{"formula": "Te-I", "case": "(0001) biaxial strain, ε∥ = +2%, ε⊥ = 0", "xc": "r2SCAN+D4", "strain energy Es [meV atom⁻¹]": 2.538, "mean in-plane stress σ∥ (positive = tensile) [GPa]": 0.587}